DFT results

We ran r2SCAN+rVV10 on SiF2 adsorbed on α-cristobalite SiO2(101) with 4.9 single silanols per nm² (coverage 0.61 per nm², intact) (remark: this method missed its lab check; at best metastable, as a reacted form is lower in r2SCAN+rVV10) and found that its energy of adsorption, negative when adsorption is favorable is -0.80 eV.
When the NH3 adsorbate on Ru(0001) precovered with ethylcyclopentadienyl at an areal density of 1.9 nm⁻² (in-plane cell area 1.59 nm²) is calculated with r2SCAN+rVV10//rev-vdW-DF2 (remark: the same calculation in rev-vdW-DF2 missed its lab check on clean surfaces), the E_ad (negative = bound) is -0.90 eV.
When MoO3/Mo(321) is calculated with RPBE//rev-vdW-DF2 (remark: the same calculation in rev-vdW-DF2 missed its lab check), the E_ad (negative = bound) is -5.88 eV and the formation energy w.r.t. Mo(s) + H2O(g) + H2(g) is -3.34 eV.
We ran rev-vdW-DF2//r2SCAN+rVV10 on AsH3 adsorbed on bare Si(100), with buckled dimers (p(2×2)) (coverage 0.85 per nm², intact) (remark: the same calculation in r2SCAN+rVV10 missed its lab check; at best metastable, as a reacted form is lower in r2SCAN+rVV10) and found that its energy of adsorption, negative when adsorption is favorable is -0.85 eV.